First-principles data

## cubic thallous bromide [No. 221]
DFT-PBE results
lattice parameter along the a axis: 4.045 angstrom
mass density: 7.132 g/cm³
mean nearest-neighbour distance: 3.503 angstrom
measured: a = 3.97 Å (cubic), density 7.56 g/cm³ (CsCl type)

## IrCu2 [No. 139], biaxial ε_∥ = -0.5%, (110) plane
DFT-PBEsol results
lattice parameter along the a axis: 2.635 angstrom
unit-cell edge length c: 10.64 angstrom
mass density: 14.36 g/cm³
mean nearest-neighbour distance: 2.531 angstrom
shortest center-to-vertex distance in the Cu coordination polyhedron: 2.498 angstrom
distance from Cu to its farthest first-shell neighbor: 2.635 angstrom

## Fe5Si3 [No. 193], biaxial ε_∥ = -1.2%, (0001) plane
DFT-PBEsol results
lattice parameter along the a axis: 6.538 angstrom
unit-cell edge length c: 4.655 angstrom
mass density: 7.006 g/cm³
mean nearest-neighbour distance: 2.274 angstrom
shortest center-to-vertex distance in the Si coordination polyhedron: 2.260 angstrom
distance from Si to its farthest first-shell neighbor: 2.691 angstrom
measured: unstrained Fe5Si3 (D8_8, P63/mcm): a = 6.759, c = 4.72 Å; unstrained Fe5Si3 (hexagonal, P63/mcm): density 6.55 g/cm³

## Ru2CoNiSi8 [No. 10], pressurized to 6 GPa
DFT-PBE results
lattice parameter along the a axis: 6.518 angstrom
unit cell dimension b: 3.786 angstrom
unit-cell edge length c: 6.966 angstrom
mass density: 5.529 g/cm³
mean nearest-neighbour distance: 2.310 angstrom
shortest center-to-vertex distance in the Si coordination polyhedron: 2.263 angstrom

## Ca2In2O5 [Ima2], -1% biaxial strain in the (001) plane
DFT-PBE results
lattice parameter along the a axis: 15.08 angstrom
unit cell dimension b: 5.873 angstrom
unit-cell edge length c: 5.864 angstrom
mass density: 4.986 g/cm³
mean nearest-neighbour distance: 2.137 angstrom
shortest center-to-vertex distance in the In coordination polyhedron: 2.048 angstrom

## MgZn3S2Se2 [P3m1], -2.25% uniaxial strain along [0001]
DFT-PBE results
lattice parameter along the a axis: 4.012 angstrom
unit-cell edge length c: 12.82 angstrom
mass density: 4.110 g/cm³
mean nearest-neighbour distance: 2.414 angstrom
shortest center-to-vertex distance in the Se coordination polyhedron: 2.450 angstrom
distance from Se to its farthest first-shell neighbor: 2.507 angstrom

## TaNbW2S4Se4 [P-6m2]
PBE+D3(BJ) results
lattice parameter along the a axis: 3.290 angstrom
unit-cell edge length c: 24.65 angstrom
mass density: 7.802 g/cm³
mean nearest-neighbour distance: 2.500 angstrom
shortest center-to-vertex distance in the Se coordination polyhedron: 2.535 angstrom
distance from Se to its farthest first-shell neighbor: 2.537 angstrom

## trigermanium tetranitride (Ge3N4) [No. 220], biaxial ε_∥ = -1.5%, (111) plane
DFT-PBEsol results
lattice parameter along the a axis: 6.756 angstrom
mass density: 5.902 g/cm³
mean nearest-neighbour distance: 1.832 angstrom
shortest center-to-vertex distance in the N coordination polyhedron: 1.831 angstrom
distance from N to its farthest first-shell neighbor: 1.843 angstrom
ε_⊥ (normal to the (111) plane): 0.700 %
measured: unstrained Ge3N4 (phase not stated): density 5.24 g/cm³ (298 K)

## BaCrSb2 [No. 139], pressurized to 6 GPa
DFT-PBEsol results
lattice parameter along the a axis: 4.180 angstrom
unit-cell edge length c: 23.68 angstrom
mass density: 6.949 g/cm³
mean nearest-neighbour distance: 2.897 angstrom
shortest center-to-vertex distance in the Ba coordination polyhedron: 3.349 angstrom
distance from Ba to its farthest first-shell neighbor: 4.180 angstrom

## Ag9In2Sn [No. 164]
DFT (r2SCAN) results
lattice parameter along the a axis: 5.959 angstrom
unit-cell edge length c: 7.234 angstrom
mass density: 9.847 g/cm³
mean nearest-neighbour distance: 2.955 angstrom

## Zn3S2Se [No. 119], biaxial ε_∥ = -1%, (001) plane
DFT (r2SCAN) results
lattice parameter along the a axis: 3.836 angstrom
unit-cell edge length c: 16.63 angstrom
mass density: 4.604 g/cm³
mean nearest-neighbour distance: 2.353 angstrom
shortest center-to-vertex distance in the Zn coordination polyhedron: 2.338 angstrom
distance from Zn to its farthest first-shell neighbor: 2.424 angstrom

## Nb2CO [No. 187]
DFT-PBE results
lattice parameter along the a axis: 2.987 angstrom
unit-cell edge length c: 5.886 angstrom
mass density: 7.807 g/cm³
mean nearest-neighbour distance: 2.251 angstrom
shortest center-to-vertex distance in the O coordination polyhedron: 2.301 angstrom
distance from O to its farthest first-shell neighbor: 2.301 angstrom

## wurtzite AlAs [P63mc]
DFT (r2SCAN) results
lattice parameter along the a axis: 4.006 angstrom
unit-cell edge length c: 6.588 angstrom
mass density: 3.697 g/cm³
mean nearest-neighbour distance: 2.456 angstrom
minimum pair distance r_min around Al sites: 2.456 angstrom
measured: AlAs (phase not stated): density 3760 kg/m³, or 3.76 g/cm³ (4 K)

## ordered GaTe0.5Se0.5 [No. 187], pressurized to 4 GPa
PBE+D3(BJ) results
lattice parameter along the a axis: 3.835 angstrom
unit-cell edge length c: 15.53 angstrom
mass density: 5.810 g/cm³
mean nearest-neighbour distance: 2.473 angstrom
shortest center-to-vertex distance in the Ga coordination polyhedron: 2.393 angstrom
distance from Ga to its farthest first-shell neighbor: 2.601 angstrom

## Au3Ag4In5 [No. 156], biaxial ε_∥ = -1%, (0001) plane
PBE+D3(BJ) results
lattice parameter along the a axis: 3.055 angstrom
unit-cell edge length c: 29.74 angstrom
mass density: 11.03 g/cm³
mean nearest-neighbour distance: 2.927 angstrom
shortest center-to-vertex distance in the Ag coordination polyhedron: 2.835 angstrom
distance from Ag to its farthest first-shell neighbor: 3.055 angstrom

## HfPt3Si4 [Pm], +2.4% uniaxial strain along [100]
DFT (r2SCAN) results
lattice parameter along the a axis: 5.800 angstrom
unit cell dimension b: 3.609 angstrom
unit-cell edge length c: 6.170 angstrom
mass density: 11.27 g/cm³
mean nearest-neighbour distance: 2.470 angstrom
shortest center-to-vertex distance in the Si coordination polyhedron: 2.415 angstrom